Compound, System, Theory, Instantaneous E_k of Al in the surface-normal direction at 8.59 fs [eV], Instantaneous E_k of Al in the surface-normal direction at 17.82 fs [eV], Instantaneous E_k of Al in the surface-normal direction at 25.88 fs [eV], Instantaneous E_k of Al in the surface-normal direction at 35.66 fs [eV], Instantaneous E_k of Al in the surface-normal direction at 43.9 fs [eV], Instantaneous E_k of Al in the surface-normal direction at 54.2 fs [eV]
clean Al(110) surface, "recoil ejection of Al from the surface, 0 K, 0.90 nm² cell, one trajectory: Al kicked outward along the normal with 5.462 eV, 11 Al-Al bonds to the surface, 1.28 Å below the topmost atom", r2SCAN molecular dynamics, 5.06, 4.46, 4.28, 4.23, 4.03, 3.55